[r2SCAN] Ta4C3SCl (P3m1): net magnetic moment = 0.00 μB per atom
[HSE06] Pb5Cu2Se6 (Cm): formation energy = -0.50 eV per atom